Relaxed structures from a DFT study of these cases:
- a 2-atom Sn cluster on W(110), with half a layer of O in threefold hollows (2×1)
- a single Sn adatom on W(110), with half a layer of O in threefold hollows (2×1)
- a 3-atom Sn cluster on W(110), with half a layer of O in threefold hollows (2×1)
- a 4-atom Sn cluster on W(110), with half a layer of O in threefold hollows (2×1)
- a 5-atom Sn cluster on W(110), with half a layer of O in threefold hollows (2×1)
- a 6-atom Sn cluster on W(110), with half a layer of O in threefold hollows (2×1)

They can include metastable forms and reference structures, such as a clean host or a free molecule. Learned potentials proposed many of the starting structures, and made any amorphous part.

A slab (O8Sn3W64), relaxed in PBEsol with the first 32 atoms held:
75
Lattice="10.9511 0 0 -3.6504 10.3248 0 0 0 26.4" pbc="T T F"
W 0.913 1.291 2
W 3.65 1.291 2
W 6.388 1.291 2
W 9.126 1.291 2
W 0 3.872 2
W 2.738 3.872 2
W 5.476 3.872 2
W 8.213 3.872 2
W -0.913 6.453 2
W 1.825 6.453 2
W 4.563 6.453 2
W 7.301 6.453 2
W -1.825 9.034 2
W 0.913 9.034 2
W 3.65 9.034 2
W 6.388 9.034 2
W 0 0 4.235
W 2.738 0 4.235
W 5.476 0 4.235
W 8.213 0 4.235
W -0.913 2.581 4.235
W 1.825 2.581 4.235
W 4.563 2.581 4.235
W 7.301 2.581 4.235
W -1.825 5.162 4.235
W 0.913 5.162 4.235
W 3.65 5.162 4.235
W 6.388 5.162 4.235
W -2.738 7.744 4.235
W 0 7.744 4.235
W 2.738 7.744 4.235
W 5.476 7.744 4.235
W 3.634 1.304 6.44
W 2.724 3.889 6.435
W 1.807 6.467 6.425
W 0.892 9.04 6.432
W 0.906 1.317 6.484
W 6.388 1.293 6.482
W 9.111 1.298 6.465
W 0.003 3.894 6.464
W 5.472 3.874 6.483
W 8.202 3.88 6.462
W -0.938 6.471 6.492
W 4.552 6.453 6.469
W 7.283 6.462 6.465
W -1.847 9.048 6.502
W 3.645 9.036 6.471
W 6.373 9.046 6.469
W 5.372 0.084 8.618
W 4.477 2.674 8.629
W 3.559 5.25 8.614
W 2.635 7.826 8.61
W 10.872 0.111 8.691
W 1.831 2.555 8.666
W 7.315 2.551 8.72
W 9.948 2.673 8.68
W 0.914 5.132 8.658
W 6.402 5.126 8.703
W 9.034 5.256 8.656
W 0.012 7.716 8.675
W 5.445 7.686 8.704
W 8.121 7.832 8.729
W -0.898 10.296 8.678
W 4.547 10.272 8.719
O 6.734 0.875 9.849
O 5.898 3.469 9.846
O -0.473 6.066 9.831
O 1.497 0.946 9.88
O 0.527 3.543 9.857
O 4.977 5.997 9.852
O -1.303 8.641 9.874
O 3.989 8.588 9.862
Sn 6.723 8.81 11.047
Sn 9.49 1.378 11.068
Sn 6.123 10.193 13.41

A slab (O8Sn4W64), relaxed in r2SCAN+rVV10 with the first 32 atoms held:
76
Lattice="10.9511 0 0 -3.6504 10.3248 0 0 0 26.4" pbc="T T F"
W 0.913 1.291 2
W 3.65 1.291 2
W 6.388 1.291 2
W 9.126 1.291 2
W 0 3.872 2
W 2.738 3.872 2
W 5.476 3.872 2
W 8.213 3.872 2
W -0.913 6.453 2
W 1.825 6.453 2
W 4.563 6.453 2
W 7.301 6.453 2
W -1.825 9.034 2
W 0.913 9.034 2
W 3.65 9.034 2
W 6.388 9.034 2
W 0 0 4.235
W 2.738 0 4.235
W 5.476 0 4.235
W 8.213 0 4.235
W -0.913 2.581 4.235
W 1.825 2.581 4.235
W 4.563 2.581 4.235
W 7.301 2.581 4.235
W -1.825 5.162 4.235
W 0.913 5.162 4.235
W 3.65 5.162 4.235
W 6.388 5.162 4.235
W -2.738 7.744 4.235
W 0 7.744 4.235
W 2.738 7.744 4.235
W 5.476 7.744 4.235
W 9.117 1.305 6.447
W 8.202 3.89 6.449
W 7.287 6.459 6.437
W 6.369 9.033 6.428
W 0.905 1.299 6.501
W 3.634 1.299 6.489
W 6.376 1.304 6.479
W -0.003 3.882 6.513
W 2.726 3.879 6.474
W 5.472 3.883 6.476
W -0.908 6.465 6.478
W 1.809 6.471 6.481
W 4.545 6.461 6.497
W -1.831 9.039 6.485
W 3.628 9.045 6.509
W 0.891 9.056 6.493
W 10.843 0.076 8.63
W 7.289 2.53 8.632
W 8.111 7.83 8.618
W 5.385 0.108 8.723
W 4.49 2.694 8.695
W 9.943 2.688 8.702
W 0.935 5.132 8.731
W 6.402 5.133 8.698
W 3.569 5.251 8.678
W 9.036 5.259 8.67
W 5.497 7.706 8.693
W 2.647 7.844 8.729
W 4.607 10.28 8.672
W 1.867 2.559 8.762
W -0.018 7.694 8.752
W -0.93 10.274 8.777
O 1.189 0.876 9.869
O 7.016 0.909 9.93
O 0.467 3.481 9.895
O -0.448 6.027 9.906
O 5.01 6.069 9.864
O -1.519 8.58 9.89
O 4.172 8.643 9.882
O 6.048 3.51 9.956
Sn 3.812 1.358 11.124
Sn 8.147 3.921 11.053
Sn 1.193 8.874 11.139
Sn 6.59 0.904 12.037

A slab (O8Sn4W64), relaxed in r2SCAN+rVV10 with the first 32 atoms held:
76
Lattice="10.9511 0 0 -3.6504 10.3248 0 0 0 26.4" pbc="T T F"
W 0.913 1.291 2
W 3.65 1.291 2
W 6.388 1.291 2
W 9.126 1.291 2
W 0 3.872 2
W 2.738 3.872 2
W 5.476 3.872 2
W 8.213 3.872 2
W -0.913 6.453 2
W 1.825 6.453 2
W 4.563 6.453 2
W 7.301 6.453 2
W -1.825 9.034 2
W 0.913 9.034 2
W 3.65 9.034 2
W 6.388 9.034 2
W 0 0 4.235
W 2.738 0 4.235
W 5.476 0 4.235
W 8.213 0 4.235
W -0.913 2.581 4.235
W 1.825 2.581 4.235
W 4.563 2.581 4.235
W 7.301 2.581 4.235
W -1.825 5.162 4.235
W 0.913 5.162 4.235
W 3.65 5.162 4.235
W 6.388 5.162 4.235
W -2.738 7.744 4.235
W 0 7.744 4.235
W 2.738 7.744 4.235
W 5.476 7.744 4.235
W 3.637 1.308 6.441
W 2.722 3.884 6.433
W 1.809 6.457 6.425
W 0.889 9.042 6.425
W 0.904 1.311 6.502
W 6.387 1.294 6.486
W 9.116 1.296 6.485
W -0.007 3.891 6.491
W 5.467 3.88 6.484
W 8.205 3.876 6.477
W -0.932 6.467 6.503
W 4.556 6.462 6.488
W 7.28 6.469 6.485
W 3.642 9.035 6.48
W 6.37 9.043 6.498
W -1.837 9.058 6.499
W 5.38 0.075 8.622
W 4.472 2.675 8.625
W 3.559 5.239 8.635
W 2.612 7.823 8.597
W 1.847 2.563 8.682
W 7.319 2.552 8.739
W 9.952 2.655 8.728
W 0.934 5.128 8.681
W 6.372 5.108 8.723
W 9.029 5.242 8.72
W 0.025 7.703 8.682
W 8.115 7.833 8.738
W -0.885 10.295 8.678
W 4.54 10.294 8.738
W 10.866 0.092 8.766
W 5.46 7.702 8.779
O 6.685 0.871 9.882
O 1.504 0.966 9.881
O 5.898 3.44 9.872
O 0.515 3.532 9.876
O 4.914 6.007 9.896
O -0.394 6.055 9.882
O -1.212 8.676 9.889
O 3.928 8.565 9.954
Sn 9.37 1.328 11.122
Sn 7.817 6.094 11.174
Sn 7.029 8.847 11.201
Sn 4.223 9.242 11.997

A slab (O8Sn4W64), relaxed in r2SCAN+rVV10 with the first 32 atoms held:
76
Lattice="10.9511 0 0 -3.6504 10.3248 0 0 0 26.4" pbc="T T F"
W 0.913 1.291 2
W 3.65 1.291 2
W 6.388 1.291 2
W 9.126 1.291 2
W 0 3.872 2
W 2.738 3.872 2
W 5.476 3.872 2
W 8.213 3.872 2
W -0.913 6.453 2
W 1.825 6.453 2
W 4.563 6.453 2
W 7.301 6.453 2
W -1.825 9.034 2
W 0.913 9.034 2
W 3.65 9.034 2
W 6.388 9.034 2
W 0 0 4.235
W 2.738 0 4.235
W 5.476 0 4.235
W 8.213 0 4.235
W -0.913 2.581 4.235
W 1.825 2.581 4.235
W 4.563 2.581 4.235
W 7.301 2.581 4.235
W -1.825 5.162 4.235
W 0.913 5.162 4.235
W 3.65 5.162 4.235
W 6.388 5.162 4.235
W -2.738 7.744 4.235
W 0 7.744 4.235
W 2.738 7.744 4.235
W 5.476 7.744 4.235
W 3.636 1.305 6.445
W 2.72 3.885 6.432
W 1.813 6.464 6.44
W 0.895 9.046 6.444
W 0.904 1.314 6.508
W 6.383 1.292 6.493
W 9.117 1.299 6.475
W -0.009 3.899 6.492
W 5.466 3.876 6.48
W 8.2 3.88 6.477
W -0.931 6.473 6.512
W 4.561 6.455 6.488
W 7.29 6.465 6.485
W 3.644 9.034 6.48
W 6.38 9.041 6.484
W -1.832 9.059 6.505
W 5.382 0.077 8.648
W 4.473 2.666 8.626
W 3.555 5.227 8.636
W 2.638 7.823 8.625
W 7.32 2.549 8.727
W 1.84 2.553 8.691
W 9.95 2.674 8.692
W 0.931 5.128 8.684
W 6.374 5.095 8.729
W 9.039 5.243 8.742
W 0.024 7.71 8.698
W 5.482 7.698 8.745
W 8.122 7.851 8.74
W -0.895 10.294 8.689
W 4.527 10.254 8.697
W 10.837 0.081 8.769
O 6.766 0.87 9.886
O 1.491 0.964 9.894
O 5.885 3.412 9.873
O 0.499 3.511 9.88
O 4.9 6.006 9.87
O -0.387 6.06 9.888
O 4.022 8.591 9.871
O -1.226 8.685 9.913
Sn 9.273 1.345 11.105
Sn 7.703 6.099 11.108
Sn 7.026 9.001 11.25
Sn 7.213 7.387 13.529

A slab (O8Sn4W64), relaxed in r2SCAN+rVV10 with the first 32 atoms held:
76
Lattice="10.9511 0 0 -3.6504 10.3248 0 0 0 26.4" pbc="T T F"
W 0.913 1.291 2
W 3.65 1.291 2
W 6.388 1.291 2
W 9.126 1.291 2
W 0 3.872 2
W 2.738 3.872 2
W 5.476 3.872 2
W 8.213 3.872 2
W -0.913 6.453 2
W 1.825 6.453 2
W 4.563 6.453 2
W 7.301 6.453 2
W -1.825 9.034 2
W 0.913 9.034 2
W 3.65 9.034 2
W 6.388 9.034 2
W 0 0 4.235
W 2.738 0 4.235
W 5.476 0 4.235
W 8.213 0 4.235
W -0.913 2.581 4.235
W 1.825 2.581 4.235
W 4.563 2.581 4.235
W 7.301 2.581 4.235
W -1.825 5.162 4.235
W 0.913 5.162 4.235
W 3.65 5.162 4.235
W 6.388 5.162 4.235
W -2.738 7.744 4.235
W 0 7.744 4.235
W 2.738 7.744 4.235
W 5.476 7.744 4.235
W 3.637 1.305 6.443
W 2.725 3.885 6.434
W 1.81 6.463 6.432
W 0.891 9.041 6.438
W 0.904 1.317 6.498
W 6.388 1.29 6.49
W 9.114 1.296 6.476
W -0.003 3.896 6.486
W 5.47 3.874 6.486
W 8.204 3.877 6.479
W -0.934 6.474 6.51
W 4.561 6.457 6.489
W 7.285 6.465 6.482
W 3.642 9.035 6.478
W 6.377 9.045 6.487
W -1.84 9.06 6.508
W 5.381 0.07 8.639
W 4.473 2.664 8.627
W 3.556 5.226 8.637
W 2.63 7.812 8.624
W 10.859 0.099 8.742
W 7.321 2.543 8.742
W 1.84 2.553 8.685
W 9.949 2.668 8.71
W 0.93 5.125 8.681
W 6.375 5.092 8.724
W 9.032 5.256 8.719
W 0.016 7.704 8.695
W 5.45 7.675 8.738
W -0.888 10.292 8.691
W 4.551 10.26 8.728
W 8.113 7.836 8.755
O 6.737 0.849 9.872
O 1.489 0.952 9.889
O 5.89 3.421 9.877
O 0.524 3.528 9.882
O 4.91 5.995 9.889
O -0.391 6.052 9.889
O 3.981 8.589 9.869
O -1.227 8.68 9.906
Sn 9.381 1.423 11.081
Sn 7.787 6.099 11.156
Sn 6.849 8.848 11.163
Sn 5.818 10.155 13.4

A slab (O8Sn4W64), relaxed in RPBE with the first 32 atoms held:
76
Lattice="10.9511 0 0 -3.6504 10.3248 0 0 0 26.4" pbc="T T F"
W 0.913 1.291 2
W 3.65 1.291 2
W 6.388 1.291 2
W 9.126 1.291 2
W 0 3.872 2
W 2.738 3.872 2
W 5.476 3.872 2
W 8.213 3.872 2
W -0.913 6.453 2
W 1.825 6.453 2
W 4.563 6.453 2
W 7.301 6.453 2
W -1.825 9.034 2
W 0.913 9.034 2
W 3.65 9.034 2
W 6.388 9.034 2
W 0 0 4.235
W 2.738 0 4.235
W 5.476 0 4.235
W 8.213 0 4.235
W -0.913 2.581 4.235
W 1.825 2.581 4.235
W 4.563 2.581 4.235
W 7.301 2.581 4.235
W -1.825 5.162 4.235
W 0.913 5.162 4.235
W 3.65 5.162 4.235
W 6.388 5.162 4.235
W -2.738 7.744 4.235
W 0 7.744 4.235
W 2.738 7.744 4.235
W 5.476 7.744 4.235
W 0.904 1.299 6.548
W 3.635 1.298 6.537
W 6.376 1.301 6.531
W 9.113 1.306 6.491
W 2.725 3.878 6.52
W 5.473 3.879 6.521
W 8.201 3.89 6.495
W -0.909 6.466 6.523
W 1.807 6.471 6.526
W 4.545 6.458 6.544
W 7.287 6.461 6.481
W -1.831 9.041 6.532
W 6.366 9.036 6.471
W 0.892 9.057 6.543
W -0.003 3.882 6.558
W 3.628 9.044 6.558
W 10.838 0.083 8.711
W 7.285 2.54 8.732
W 8.106 7.836 8.699
W 5.38 0.106 8.83
W 1.855 2.565 8.849
W 4.484 2.688 8.784
W 9.941 2.693 8.784
W 0.924 5.14 8.816
W 6.393 5.136 8.786
W 3.563 5.252 8.76
W 9.034 5.263 8.755
W -0.028 7.702 8.839
W 5.486 7.713 8.774
W 2.643 7.846 8.821
W 4.593 10.289 8.761
W -0.937 10.282 8.873
O 1.179 0.871 10
O 0.468 3.487 10.024
O -0.449 6.034 10.034
O 5.007 6.074 9.985
O -1.53 8.576 10.02
O 4.177 8.646 10.01
O 7.024 0.92 10.071
O 6.037 3.516 10.084
Sn 8.169 3.958 11.22
Sn 3.793 1.391 11.303
Sn 1.178 8.85 11.322
Sn 6.624 0.926 12.251

A slab (O8Sn4W64), relaxed in PBEsol with the first 32 atoms held:
76
Lattice="10.9511 0 0 -3.6504 10.3248 0 0 0 26.4" pbc="T T F"
W 0.913 1.291 2
W 3.65 1.291 2
W 6.388 1.291 2
W 9.126 1.291 2
W 0 3.872 2
W 2.738 3.872 2
W 5.476 3.872 2
W 8.213 3.872 2
W -0.913 6.453 2
W 1.825 6.453 2
W 4.563 6.453 2
W 7.301 6.453 2
W -1.825 9.034 2
W 0.913 9.034 2
W 3.65 9.034 2
W 6.388 9.034 2
W 0 0 4.235
W 2.738 0 4.235
W 5.476 0 4.235
W 8.213 0 4.235
W -0.913 2.581 4.235
W 1.825 2.581 4.235
W 4.563 2.581 4.235
W 7.301 2.581 4.235
W -1.825 5.162 4.235
W 0.913 5.162 4.235
W 3.65 5.162 4.235
W 6.388 5.162 4.235
W -2.738 7.744 4.235
W 0 7.744 4.235
W 2.738 7.744 4.235
W 5.476 7.744 4.235
W 9.115 1.305 6.438
W 8.202 3.891 6.44
W 7.286 6.461 6.432
W 6.367 9.035 6.421
W 0.903 1.301 6.49
W 3.632 1.3 6.476
W 6.374 1.302 6.459
W -0.004 3.882 6.498
W 2.724 3.881 6.463
W 5.472 3.883 6.46
W -0.91 6.465 6.466
W 1.806 6.472 6.47
W 4.543 6.461 6.485
W -1.832 9.04 6.472
W 3.627 9.045 6.493
W 0.89 9.056 6.482
W 10.842 0.085 8.611
W 7.278 2.531 8.606
W 8.11 7.838 8.603
W 4.599 10.281 8.65
W 5.391 0.119 8.693
W 1.859 2.562 8.735
W 4.487 2.701 8.667
W 9.944 2.696 8.68
W 0.926 5.136 8.706
W 6.394 5.13 8.678
W 3.567 5.259 8.656
W 9.038 5.264 8.657
W -0.025 7.699 8.728
W 5.489 7.706 8.669
W 2.652 7.852 8.705
W -0.938 10.276 8.751
O 1.202 0.88 9.849
O 5.014 6.068 9.842
O 7.01 0.91 9.903
O 0.472 3.483 9.874
O 6.025 3.502 9.928
O -0.443 6.034 9.886
O -1.509 8.583 9.874
O 4.172 8.644 9.862
Sn 8.172 3.883 11.012
Sn 3.791 1.368 11.078
Sn 1.209 8.889 11.092
Sn 6.559 0.973 12.016

A slab (O8Sn4W64), relaxed in RPBE with the first 32 atoms held:
76
Lattice="10.9511 0 0 -3.6504 10.3248 0 0 0 26.4" pbc="T T F"
W 0.913 1.291 2
W 3.65 1.291 2
W 6.388 1.291 2
W 9.126 1.291 2
W 0 3.872 2
W 2.738 3.872 2
W 5.476 3.872 2
W 8.213 3.872 2
W -0.913 6.453 2
W 1.825 6.453 2
W 4.563 6.453 2
W 7.301 6.453 2
W -1.825 9.034 2
W 0.913 9.034 2
W 3.65 9.034 2
W 6.388 9.034 2
W 0 0 4.235
W 2.738 0 4.235
W 5.476 0 4.235
W 8.213 0 4.235
W -0.913 2.581 4.235
W 1.825 2.581 4.235
W 4.563 2.581 4.235
W 7.301 2.581 4.235
W -1.825 5.162 4.235
W 0.913 5.162 4.235
W 3.65 5.162 4.235
W 6.388 5.162 4.235
W -2.738 7.744 4.235
W 0 7.744 4.235
W 2.738 7.744 4.235
W 5.476 7.744 4.235
W 3.632 1.306 6.486
W 6.382 1.293 6.537
W 9.117 1.3 6.52
W -0.01 3.895 6.54
W 2.718 3.886 6.474
W 5.467 3.877 6.527
W 8.199 3.882 6.524
W 1.809 6.466 6.481
W 4.561 6.457 6.534
W 7.29 6.465 6.535
W 0.892 9.049 6.486
W 3.644 9.035 6.525
W 6.381 9.043 6.535
W 0.901 1.307 6.56
W -0.931 6.47 6.559
W -1.835 9.054 6.557
W 5.377 0.087 8.727
W 4.469 2.671 8.706
W 3.549 5.236 8.715
W 2.634 7.832 8.704
W 1.832 2.555 8.777
W 7.309 2.557 8.814
W 9.944 2.668 8.779
W 0.92 5.129 8.768
W 6.366 5.109 8.821
W 9.031 5.24 8.836
W 0.014 7.714 8.781
W 5.468 7.705 8.835
W 8.114 7.838 8.842
W -0.905 10.298 8.775
W 4.522 10.267 8.785
W 10.828 0.071 8.875
O 6.766 0.869 10.016
O 1.496 0.973 10.028
O 5.875 3.416 9.998
O 0.505 3.513 10.01
O 4.892 6.009 9.998
O -0.371 6.071 10.018
O 4.014 8.596 9.999
O -1.209 8.697 10.044
Sn 9.269 1.382 11.276
Sn 7.758 6.013 11.308
Sn 7.053 8.963 11.429
Sn 7.311 7.349 13.78

A slab (O8Sn4W64), relaxed in PBEsol with the first 32 atoms held:
76
Lattice="10.9511 0 0 -3.6504 10.3248 0 0 0 26.4" pbc="T T F"
W 0.913 1.291 2
W 3.65 1.291 2
W 6.388 1.291 2
W 9.126 1.291 2
W 0 3.872 2
W 2.738 3.872 2
W 5.476 3.872 2
W 8.213 3.872 2
W -0.913 6.453 2
W 1.825 6.453 2
W 4.563 6.453 2
W 7.301 6.453 2
W -1.825 9.034 2
W 0.913 9.034 2
W 3.65 9.034 2
W 6.388 9.034 2
W 0 0 4.235
W 2.738 0 4.235
W 5.476 0 4.235
W 8.213 0 4.235
W -0.913 2.581 4.235
W 1.825 2.581 4.235
W 4.563 2.581 4.235
W 7.301 2.581 4.235
W -1.825 5.162 4.235
W 0.913 5.162 4.235
W 3.65 5.162 4.235
W 6.388 5.162 4.235
W -2.738 7.744 4.235
W 0 7.744 4.235
W 2.738 7.744 4.235
W 5.476 7.744 4.235
W 3.635 1.306 6.434
W 2.719 3.886 6.422
W 1.811 6.465 6.429
W 0.893 9.047 6.432
W 0.902 1.313 6.493
W 6.383 1.292 6.48
W 9.116 1.301 6.465
W -0.012 3.898 6.479
W 5.465 3.876 6.465
W 8.198 3.881 6.467
W -0.933 6.473 6.496
W 4.56 6.456 6.475
W 7.288 6.466 6.474
W 3.643 9.034 6.466
W 6.378 9.042 6.475
W -1.834 9.058 6.489
W 5.381 0.084 8.625
W 4.473 2.675 8.603
W 3.555 5.237 8.614
W 2.639 7.833 8.603
W 10.845 0.091 8.745
W 1.834 2.555 8.664
W 7.314 2.551 8.709
W 9.955 2.683 8.673
W 0.924 5.131 8.658
W 6.363 5.099 8.706
W 9.044 5.246 8.719
W 0.015 7.711 8.67
W 5.476 7.701 8.73
W 8.131 7.854 8.714
W -0.903 10.295 8.662
W 4.521 10.261 8.68
O 6.757 0.871 9.865
O 1.489 0.964 9.869
O 5.888 3.417 9.854
O 0.508 3.513 9.858
O 4.903 6.009 9.852
O -0.38 6.063 9.866
O 4.02 8.594 9.854
O -1.229 8.685 9.887
Sn 9.278 1.334 11.061
Sn 7.711 6.083 11.064
Sn 6.995 8.986 11.197
Sn 7.222 7.378 13.482

A slab (O8Sn5W64), relaxed in r2SCAN+rVV10 with the first 32 atoms held:
77
Lattice="10.9511 0 0 -3.6504 10.3248 0 0 0 26.4" pbc="T T F"
W 0.913 1.291 2
W 3.65 1.291 2
W 6.388 1.291 2
W 9.126 1.291 2
W 0 3.872 2
W 2.738 3.872 2
W 5.476 3.872 2
W 8.213 3.872 2
W -0.913 6.453 2
W 1.825 6.453 2
W 4.563 6.453 2
W 7.301 6.453 2
W -1.825 9.034 2
W 0.913 9.034 2
W 3.65 9.034 2
W 6.388 9.034 2
W 0 0 4.235
W 2.738 0 4.235
W 5.476 0 4.235
W 8.213 0 4.235
W -0.913 2.581 4.235
W 1.825 2.581 4.235
W 4.563 2.581 4.235
W 7.301 2.581 4.235
W -1.825 5.162 4.235
W 0.913 5.162 4.235
W 3.65 5.162 4.235
W 6.388 5.162 4.235
W -2.738 7.744 4.235
W 0 7.744 4.235
W 2.738 7.744 4.235
W 5.476 7.744 4.235
W 0.902 1.301 6.498
W 3.631 1.296 6.452
W 6.382 1.311 6.476
W 9.115 1.303 6.473
W -0.003 3.889 6.503
W 2.728 3.887 6.453
W 5.48 3.891 6.472
W 8.212 3.889 6.47
W -0.917 6.464 6.478
W 1.813 6.473 6.458
W 4.549 6.468 6.5
W 7.29 6.463 6.454
W -1.84 9.04 6.489
W 0.899 9.046 6.458
W 3.631 9.049 6.503
W 6.37 9.042 6.458
W 8.106 7.804 8.648
W 5.351 0.104 8.677
W 10.837 0.078 8.708
W 1.85 2.546 8.703
W 7.256 2.556 8.662
W 4.455 2.68 8.66
W 0.934 5.12 8.696
W 6.385 5.138 8.709
W 9.027 5.227 8.704
W 3.557 5.26 8.657
W -0.027 7.672 8.691
W 5.493 7.716 8.718
W 2.634 7.847 8.71
W -0.922 10.259 8.706
W 4.57 10.284 8.707
W 9.942 2.65 8.764
O 1.412 0.885 9.898
O 6.871 0.898 9.906
O 0.575 3.512 9.9
O 5.884 3.517 9.882
O -0.426 6.048 9.879
O 4.974 6.064 9.861
O -1.47 8.584 9.878
O 4.126 8.616 9.895
Sn 8.549 3.74 11.13
Sn 1.148 8.935 11.1
Sn 3.829 1.416 11.222
Sn 9.822 0.97 11.256
Sn 6.853 1.333 11.997

A slab (O8Sn5W64), relaxed in r2SCAN+rVV10 with the first 32 atoms held:
77
Lattice="10.9511 0 0 -3.6504 10.3248 0 0 0 26.4" pbc="T T F"
W 0.913 1.291 2
W 3.65 1.291 2
W 6.388 1.291 2
W 9.126 1.291 2
W 0 3.872 2
W 2.738 3.872 2
W 5.476 3.872 2
W 8.213 3.872 2
W -0.913 6.453 2
W 1.825 6.453 2
W 4.563 6.453 2
W 7.301 6.453 2
W -1.825 9.034 2
W 0.913 9.034 2
W 3.65 9.034 2
W 6.388 9.034 2
W 0 0 4.235
W 2.738 0 4.235
W 5.476 0 4.235
W 8.213 0 4.235
W -0.913 2.581 4.235
W 1.825 2.581 4.235
W 4.563 2.581 4.235
W 7.301 2.581 4.235
W -1.825 5.162 4.235
W 0.913 5.162 4.235
W 3.65 5.162 4.235
W 6.388 5.162 4.235
W -2.738 7.744 4.235
W 0 7.744 4.235
W 2.738 7.744 4.235
W 5.476 7.744 4.235
W 3.635 1.307 6.435
W 2.726 3.883 6.438
W 1.803 6.463 6.44
W 0.903 9.057 6.442
W 0.906 1.305 6.49
W 6.38 1.302 6.484
W 9.118 1.299 6.473
W -0.028 3.877 6.486
W 5.463 3.887 6.5
W 8.192 3.888 6.485
W -0.924 6.469 6.497
W 4.552 6.459 6.495
W 7.287 6.462 6.499
W 3.664 9.047 6.471
W 6.385 9.043 6.486
W -1.831 9.051 6.505
W 5.385 0.111 8.621
W 4.465 2.669 8.643
W 2.644 7.857 8.638
W 10.861 0.066 8.732
W 1.845 2.535 8.682
W 7.281 2.52 8.724
W 9.938 2.657 8.698
W 0.906 5.083 8.659
W 3.494 5.253 8.676
W 9.02 5.262 8.749
W 0.027 7.722 8.689
W 5.443 7.702 8.725
W -0.891 10.296 8.685
W 4.57 10.281 8.728
W 6.387 5.12 8.778
W 8.133 7.828 8.777
O 1.428 0.942 9.873
O 6.807 0.855 9.871
O 0.494 3.429 9.879
O 5.827 3.428 9.902
O 4.023 8.627 9.914
O -1.231 8.714 9.901
O 4.918 5.985 9.966
O -0.24 6.088 9.984
Sn 1.776 6.599 11.06
Sn 6.604 9.078 11.128
Sn 8.642 3.544 11.15
Sn 8.038 6.331 11.282
Sn 5.184 6.621 12.024

A slab (O8Sn5W64), relaxed in r2SCAN+rVV10 with the first 32 atoms held:
77
Lattice="10.9511 0 0 -3.6504 10.3248 0 0 0 26.4" pbc="T T F"
W 0.913 1.291 2
W 3.65 1.291 2
W 6.388 1.291 2
W 9.126 1.291 2
W 0 3.872 2
W 2.738 3.872 2
W 5.476 3.872 2
W 8.213 3.872 2
W -0.913 6.453 2
W 1.825 6.453 2
W 4.563 6.453 2
W 7.301 6.453 2
W -1.825 9.034 2
W 0.913 9.034 2
W 3.65 9.034 2
W 6.388 9.034 2
W 0 0 4.235
W 2.738 0 4.235
W 5.476 0 4.235
W 8.213 0 4.235
W -0.913 2.581 4.235
W 1.825 2.581 4.235
W 4.563 2.581 4.235
W 7.301 2.581 4.235
W -1.825 5.162 4.235
W 0.913 5.162 4.235
W 3.65 5.162 4.235
W 6.388 5.162 4.235
W -2.738 7.744 4.235
W 0 7.744 4.235
W 2.738 7.744 4.235
W 5.476 7.744 4.235
W 3.638 1.306 6.44
W 2.72 3.89 6.433
W 1.812 6.464 6.438
W 0.891 9.042 6.427
W 0.904 1.313 6.503
W 6.391 1.29 6.491
W 9.119 1.297 6.485
W -0.012 3.9 6.499
W 5.467 3.874 6.478
W 8.206 3.875 6.48
W -0.934 6.468 6.518
W 4.566 6.46 6.491
W 7.29 6.463 6.483
W 3.644 9.036 6.48
W 6.374 9.045 6.492
W -1.833 9.057 6.5
W 5.383 0.064 8.633
W 4.463 2.671 8.611
W 3.549 5.228 8.641
W 2.619 7.834 8.6
W 7.32 2.541 8.745
W 1.84 2.556 8.679
W 9.944 2.659 8.725
W 0.933 5.125 8.69
W 6.353 5.083 8.697
W 0.033 7.708 8.7
W 5.477 7.699 8.747
W 8.119 7.84 8.739
W -0.882 10.297 8.674
W 4.551 10.276 8.741
W 10.855 0.076 8.767
W 9.029 5.248 8.765
O 6.702 0.863 9.876
O 1.538 0.98 9.892
O 5.881 3.413 9.864
O 0.509 3.527 9.879
O 4.912 6.011 9.877
O -0.387 6.058 9.89
O -1.208 8.688 9.918
O 4.034 8.54 9.967
Sn 9.388 1.284 11.144
Sn 7.538 6.159 11.061
Sn 7.385 9.167 11.344
Sn 4.202 9.193 12.054
Sn 6.396 7.448 13.375

A slab (O8Sn5W64), relaxed in r2SCAN+rVV10 with the first 32 atoms held:
77
Lattice="10.9511 0 0 -3.6504 10.3248 0 0 0 26.4" pbc="T T F"
W 0.913 1.291 2
W 3.65 1.291 2
W 6.388 1.291 2
W 9.126 1.291 2
W 0 3.872 2
W 2.738 3.872 2
W 5.476 3.872 2
W 8.213 3.872 2
W -0.913 6.453 2
W 1.825 6.453 2
W 4.563 6.453 2
W 7.301 6.453 2
W -1.825 9.034 2
W 0.913 9.034 2
W 3.65 9.034 2
W 6.388 9.034 2
W 0 0 4.235
W 2.738 0 4.235
W 5.476 0 4.235
W 8.213 0 4.235
W -0.913 2.581 4.235
W 1.825 2.581 4.235
W 4.563 2.581 4.235
W 7.301 2.581 4.235
W -1.825 5.162 4.235
W 0.913 5.162 4.235
W 3.65 5.162 4.235
W 6.388 5.162 4.235
W -2.738 7.744 4.235
W 0 7.744 4.235
W 2.738 7.744 4.235
W 5.476 7.744 4.235
W 3.637 1.302 6.434
W 2.723 3.883 6.442
W 1.812 6.465 6.444
W 0.896 9.046 6.428
W 0.893 1.307 6.507
W 6.394 1.298 6.479
W 9.12 1.296 6.485
W -0.006 3.892 6.504
W 5.474 3.881 6.474
W 8.208 3.883 6.483
W -0.923 6.474 6.504
W 4.557 6.451 6.492
W 7.29 6.462 6.478
W 3.637 9.041 6.486
W 6.375 9.038 6.478
W -1.838 9.058 6.489
W 5.349 0.071 8.635
W 4.442 2.652 8.62
W 2.642 7.824 8.623
W 1.845 2.544 8.699
W 7.312 2.544 8.702
W 0.939 5.135 8.686
W 6.358 5.081 8.712
W 3.564 5.241 8.652
W 0.019 7.715 8.687
W 5.494 7.71 8.734
W 8.126 7.843 8.697
W -0.904 10.278 8.673
W 4.536 10.251 8.72
W 10.849 0.091 8.779
W 9.954 2.679 8.755
W 9.02 5.247 8.77
O 6.734 0.826 9.942
O 1.471 0.896 9.897
O 0.611 3.532 9.914
O 4.94 6.033 9.89
O -0.326 6.129 9.889
O 4.059 8.576 9.871
O -1.332 8.661 9.88
O 5.897 3.371 9.977
Sn 9.496 0.953 11.102
Sn 7.44 6.489 11.098
Sn 8.821 3.851 11.244
Sn 5.28 1.734 11.369
Sn 7.862 2.052 13.223
